First-principles data

ZnBe2N2 (P-4m2) by HSE06 -> calculated energy gap 4.3 eV